{"formula": "silylated α-cristobalite SiO₂(101) (OSiMe3 coverage 2.4 nm⁻², OH coverage 2.4 nm⁻²)", "case": "band of the symmetric Si-C stretch of CH3 bonded to Si (mixed with the motion of the slab's own bonds; 4 modes per cell), 1.6 nm² cell", "xc": "r2SCAN+rVV10", "remark": "such values missed their lab check in r2SCAN+rVV10; one of several forms of this termination; less sure, as it couples to atoms that were held", "min. harmonic freq. in the band [1/cm]": 597, "upper end of the band's harmonic frequency range [1/cm]": 609}
{"formula": "β-Si₃N₄(0001) covered with OH (6.0 nm⁻²) and NH (6.0 nm⁻²)", "case": "band of the bend of NH bonded to two Si (mixed with the antisymmetric Si-N stretch of NH bonded to two Si; the higher in wavenumber of 2 such; 9 modes per cell), 1.5 nm² cell", "xc": "r2SCAN+rVV10", "remark": "such values missed their lab check in r2SCAN+rVV10", "min. harmonic freq. in the band [1/cm]": 1186, "upper end of the band's harmonic frequency range [1/cm]": 1234, "harmonic wavenumber for polarization perpendicular to the surface [1/cm]": 1234, "ν̃_harm for in-plane polarised light [1/cm]": 1188}
{"formula": "hydrogen-covered 2×1 silicon (001) surface", "case": "band of the bend of GeH bonded to Ge and two Si (4 modes per cell) at the reacting site after the step H* + H* → H2(g) (with one atom from each of two neighbouring top atoms that aren't dimerised (GeH-H and GeH-H); each site atom also has an outer H), 2.4 nm² cell", "xc": "r2SCAN+rVV10", "remark": "the product may have lower forms", "min. harmonic freq. in the band [1/cm]": 540, "upper end of the band's harmonic frequency range [1/cm]": 575}
{"formula": "H/Ge(111) at 1 ML coverage (one H atop each surface Ge)", "case": "band of the bend of GeH bonded to three Ge (18 modes per cell), 1.2 nm² cell", "xc": "r2SCAN+rVV10", "min. harmonic freq. in the band [1/cm]": 561, "upper end of the band's harmonic frequency range [1/cm]": 576}
{"formula": "hydroxylated monoclinic HfO2(-111), with 2.3 terminal OH and 2.3 bridging OH per nm²", "case": "band of the rock of CH3 bonded to Si (mixed with the antisymmetric Si-C stretch of CH3 bonded to Si; the 3rd highest in wavenumber of 3 such; 3 modes per cell) at the reacting site after the step O-H* + SiMe3(NMe2) → O-SiMe3* + HNMe2, 1.3 nm² cell", "xc": "r2SCAN+rVV10", "remark": "such values missed their lab check in r2SCAN+rVV10; the product may have lower forms", "min. harmonic freq. in the band [1/cm]": 651, "upper end of the band's harmonic frequency range [1/cm]": 687}